Simulation summary

[r2SCAN meta-GGA] ordered In₀.₅Al₀.₅S (space group C2/c, No. 15), lattice parameters set to InAlSe₂ values: calculated band gap = 1.4 eV
[r²SCAN+SOC] strontium bismuth bromide (Sr₃BiBr₃) (space group Pm3̄m, No. 221): energy of formation = -2.0 eV/atom
[DD-RSH-CAM] Li2AgPS4 (space group I-42m): calculated smallest direct gap = 4.463 eV
[HSE06 hybrid DFT] Ta3AgAu2 (space group C2/m): bulk modulus = 196 GPa
[CHGNet 0.3.0 (machine-learned potential)] yttrium bismuth oxide (Y₂BiO₂) (space group I4/mmm, No. 139): volume = 20 Å³/atom
[r2SCAN meta-GGA] titanium molybdenum zirconium carbide (Ti₃Mo₂Zr₃C₈) (space group P3m1, No. 156): density = 5.146 g/cm³, mean distance to the nearest neighbour = 2.038 Å, lattice constant a = 3.473 Å, lattice constant c = 21.79 Å, mean distance from the Zr site to its 4 nearest neighbours = 2.168 Å
[r2SCAN meta-GGA] intermetallic SrAgZn₂Ga (space group Imm2, No. 44), lattice parameters set to SrMgZn₂Ga values: mean distance to the nearest neighbour = 2.789 Å, mean distance from the Ag site to its 4 nearest neighbours = 2.647 Å
[r2SCAN meta-GGA] open-framework Si (Si24), uniaxial ε_[010] = +1.6%, ε⊥ = 0: lowest optical phonon at the zone centre (negative if imaginary) = 61.05 cm⁻¹
[PBEsol+SOC] Hf2NbSb (space group P4/mmm): density of states within about 0.2 eV of the Fermi level = 0.657 states/eV per atom
[PET-OMAD-S (machine-learned potential)] Ba₂LiNTe (space group P4/mmm, No. 123): volume = 27 Å³/atom
[HSE06 hybrid DFT] WTiSi2C4 (space group P3m1) (remark: doubtful: the average over energy may be far from the value at the Fermi level itself, and can even change the other way): density of states within about 0.2 eV of the Fermi level = 0.237 states/eV per atom
[PET-MAD-S 1.6 (machine-learned potential)] intermetallic ZrAl₇ (space group Fm3̄m, No. 225): energy of formation = -0.2 eV/atom
[GGA-PBEsol] intermetallic HfV₂AlIn₃ (space group Fmm2, No. 42): density of states within about 0.4 eV of the Fermi level = 0.622 states/eV per atom, shear modulus (Hill average) = 57.89 GPa, Young's modulus (Hill average) = 149.9 GPa, highest zone-centre vibration of the computed cell = 323.3 cm⁻¹, energy of mixing from HfV2In4 and HfV2Al4 in the I4/mmm structure = 16.29 meV/atom, Poisson's ratio (Hill average) = 0.294
[HSE06+D3(BJ)] Hf5S3Se5Te2 (space group P3m1): calculated band gap = 0.0 eV
[HSE06 hybrid DFT] InGa4P3As2 (space group R3m): lattice constant a = 3.986 Å, lattice constant c = 48.92 Å, density = 4.710 g/cm³, mean distance to the nearest neighbour = 2.400 Å, shortest distance from In to its first shell of neighbours = 2.493 Å, longest distance from In to its first shell of neighbours = 2.631 Å
[vdW-DF3-opt2] K₂TeO₃ (space group Cc, No. 9): calculated band gap = 3.2 eV
[PET-OMAD-S (machine-learned potential)] Pb₃S₂Se (space group P3̄m1, No. 164) (remark: without LO-TO splitting): top optical phonon = 205 cm-1
[HSE06 hybrid DFT] intermetallic TaAg₂Al₃ (space group P4mm, No. 99): energy of formation = 0.0 eV/atom
[HSE06 hybrid DFT] GaIn3PAs3 (space group Cm): volume = 26 Å³/atom
[r²SCAN+D3(BJ)] Zn₂OCl₂ (space group P3̄m1, No. 164): energy of formation = -1.3 eV/atom
[GGA-PBEsol] MgMoN2 (space group P63/mmc), +2% uniaxial strain along [0001], other dimensions held: energy relative to the unstrained cell = 6.010 meV/atom, uniaxial stress, positive in tension = 10.22 GPa
[rVV10] W3MoS7O (space group Pm): mean electron mass = 0.69 m_e
[GGA-PBEsol] In₃BSbAs₃ (space group Amm2, No. 38): bulk modulus = 61 GPa
[HSE06 hybrid DFT] Mg2Cd2Hg2TeS5 (space group C2), +3% uniaxial strain along [010], other dimensions held: calculated band gap = 1.5 eV